Calculated properties

SnReS₂Se₂ (space group P3m1) by LDA -> density of states at the Fermi level 0.519 states/eV per atom
Sr₂ZrVS₆ (space group P3̄m1), at 4.5 GPa by LDA -> calculated band gap 0.0 eV
Sr₅Cd₄Al (space group P4/mmm) by SevenNet-l3i5 (machine-learned potential) (remark: without LO-TO splitting) -> highest zone-center phonon frequency 130 cm-1
MoSeTe (space group P-6m2), +2.25% uniaxial strain along [1-100] by optB88-vdW -> energy relative to the unstrained cell 4.561 meV/atom, uniaxial stress, positive in tension 2.671 GPa